Simulation summary

At the r²SCAN+rVV10 level, (Mg, Si) co-doped layered hexagonal Al0.67Sc0.33N with 2.08% Mg and 2.08% Si on the cation sites, layers held flat (stress-free, one quasi-random Al30Sc16SiMgN48 cell) (remark: not checked against measurements) shows an a-axis length of 3.433 Å and a c-axis length of 4.274 Å. At the r²SCAN+rVV10 level, ZB Zn0.67Mg0.33O containing aluminum dopants on 8.33% of cation sites and compensating cation vacancies at a site fraction of 4.17% (stress-free, one quasi-random Zn26Mg16Al4O48 cell) (remark: not checked against measurements) shows an a-axis length of 4.521 Å. At the r²SCAN+rVV10 level, h-BN-like Al0.75Sc0.25N with 6.25% Zr and 2.08% compensating vacancies on the cation sublattice, constrained to be planar (clamped to the wurtzite phase's (0001) plane at 0% biaxial strain, one quasi-random Al32Sc12Zr3N48 cell) (remark: not checked against measurements) shows an a-axis length of 3.276 Å and a c-axis length of 4.507 Å. According to r²SCAN+rVV10, rutile TiO2 with 4 Sb for Ti and 1 Ti vacancy in 16 formula units (lowest arrangement found, stress-free, space group C2/m, the ideal rutile cell's axes a ≤ b) (remark: not checked against measurements; the rutile cell can't hold a distortion that may lower it) has a unit-cell dimension a of 4.623 Å, a b lattice parameter of 4.627 Å, a cell length c of 2.990 Å, a cell volume divided by the number of formula units of 31.97 Å³ and a maximum lattice angle deviation from 90° of 0.7 degrees. At the r²SCAN+rVV10 level, rs-GaN with 12.5 cation% Li and 25 cation% Zr (stress-free, one quasi-random Ga30Zr12Li6N48 cell) (remark: not checked against measurements) shows an a-axis length of 4.404 Å. According to DFT (LDA), Ca-Ge co-doped wurtzite GaN with 4.17% Ca and 4.17% Ge on the cation sites (stress-free, one quasi-random Ga44Ca2Ge2N48 cell) (remark: not checked against measurements) has an a-axis length of 3.173 Å and a c-axis length of 5.164 Å. At the DFT-r2SCAN level, rs-ZnO with 16.7 cation% Li and 16.7 cation% Sc (stress-free, one quasi-random Zn32Li8Sc8O48 cell) (remark: not checked against measurements) shows an a-axis length of 4.280 Å. At the DFT-PBEsol level, zinc blende AlN with Ca on 6.25% of the cation sites and compensating vacancies on 2.08% of the N sites (stress-free, one quasi-random Al45Ca3N47 cell) (remark: not checked against measurements) shows an a-axis length of 4.425 Å. At the DFT-PBEsol level, (Li, Ti) co-doped layered hexagonal GaN with 8.33% Li and 16.7% Ti on the cation sites, layers held flat (stress-free, one quasi-random Ga36Ti8Li4N48 cell) (remark: not checked against measurements) shows an a-axis length of 3.352 Å and a c-axis length of 4.536 Å. According to r²SCAN+rVV10, zb-AlN:Li,Ti with Li on 2.08% and Ti on 4.17% of cation sites (stress-free, one quasi-random Al45Ti2LiN48 cell) (remark: not checked against measurements) has an a-axis length of 4.379 Å. According to r²SCAN+rVV10, layered hexagonal (held flat) AlN with Mg on 25% of the cation sites and Zr on 25% of the cation sites, with the dopants filling adjacent basal planes in turn (stress-free, Al24Mg12Zr12N48 cell) (remark: not checked against measurements) has an a-axis length of 3.547 Å and a c-axis length of 4.267 Å. At the r²SCAN+rVV10 level, (Ca, Ti) co-doped layered hexagonal AlN with 8.33% Ca and 8.33% Ti on the cation sites, layers held flat (clamped to the wurtzite phase's (0001) plane at 0% biaxial strain, one quasi-random Al40Ca4Ti4N48 cell) (remark: not checked against measurements) shows an a-axis length of 3.180 Å and a c-axis length of 4.472 Å.